Simulation summary

We ran rVV10 on a sheet of MnTa2F12 (P-1) (2 layers) and found that its ionisation energy is 7.11 eV.
We ran LDA on the (100) surface plane of Ba₂GaSnAs (P2₁/m, no. 11) (15.0 Å film) (remark: doubtful: it includes the strain energy of another functional's geometry) and found that its γ_surf is 0.42 J/m^2.
When neutral Hᵢ in Be₁₂W (I4/mmm, no. 139) (52-atom cell) is calculated with MS1, the average DOS within approximately ±0.4 eV of the Fermi level is 0.159 states/eV per atom.
When Ge₂Te₃ (P-31m, no. 162) is calculated with rev-vdW-DF2, the formation enthalpy is -0.03 eV atom⁻¹.